DFT (PBEsol) run on rhombohedral Ni2Mn3RhFe2 in R3m (remark: doubtful) finished: density of states within about 0.2 eV of the Fermi level = 1.247 states/eV per atom, spin polarisation near the Fermi level = -9.86 %, largest spin moment on one atom = 1.739 μB
DFT (LDA) run on orthorhombic MoTaCr2C4 in Pmm2, +1.5% [010] uniaxial strain finished: density of states within about 0.2 eV of the Fermi level = 0.482 states/eV per atom
DFT (r2SCAN) run on orthorhombic Al2La2ZnMg in Immm finished: density of states within about 0.2 eV of the Fermi level = 0.878 states/eV per atom, shear modulus (Hill average) = 23.26 GPa, Young's modulus (Hill average) = 59.86 GPa, Poisson's ratio (Hill average) = 0.287, longitudinal speed of sound in a polycrystal = 4.084 km/s, transverse speed of sound in a polycrystal = 2.233 km/s
DFT (r2SCAN) run on tetragonal BiSr2I in P4/mmm, at the lattice parameters of Ca2BiI finished: density of states within about 0.2 eV of the Fermi level = 0.095 states/eV per atom, shear modulus (Hill average) = 22.14 GPa, Young's modulus (Hill average) = 57.78 GPa, elastic constant C11 = 69.75 GPa, elastic constant C12 = 52.63 GPa, elastic constant C13 = 11.24 GPa
MS-PBEl run on TaCoPt2Al4 in P4/mmm, on the lattice of TaCoNi2Al4 finished: density of states within about 0.2 eV of the Fermi level = 0.365 states/eV per atom, spin polarisation near the Fermi level = 2.24 %, largest spin moment on one atom = 0.737 μB
AM05 run on orthorhombic Sn2Au2CuAg in Immm, -1% [100] uniaxial strain (remark: doubtful: it relaxed to a cell whose proportions differ from the given one's by over 8%) finished: density of states within about 0.2 eV of the Fermi level = 0.327 states/eV per atom, energy relative to the unstrained cell = 0.021 meV/atom, uniaxial stress, positive in tension = -0.194 GPa
DFT (r2SCAN) run on tetragonal Pt4TaBa2Si3 in P-4m2 finished: density of states within about 0.2 eV of the Fermi level = 0.566 states/eV per atom, shear modulus (Hill average) = 42.77 GPa, Young's modulus (Hill average) = 114.3 GPa, elastic constant C11 = 180.5 GPa, elastic constant C12 = 93.22 GPa, elastic constant C13 = 88.58 GPa
DFT (r2SCAN) run on orthorhombic Mo2TiHfSi4 in Pmm2 finished: density of states within about 0.2 eV of the Fermi level = 0.423 states/eV per atom
BLYP run on Ca2Fe2N3 in C2/m finished: density of states within about 0.2 eV of the Fermi level = 0.644 states/eV per atom
mBEEF run on tetragonal Pd2B in I4/mcm finished: density of states within about 0.2 eV of the Fermi level = 0.355 states/eV per atom
DFT (LDA) run on orthorhombic In3Ti5 in Cmmm finished: density of states within about 0.2 eV of the Fermi level = 1.200 states/eV per atom
SOGGA run on Mn2PtIn in F-43m, on the lattice of Mn2CoIn finished: density of states within about 0.2 eV of the Fermi level = 0.643 states/eV per atom, mean Fermi velocity = 2.782 10⁵ m/s, spin polarisation near the Fermi level = -22.83 %, largest spin moment on one atom = 3.194 μB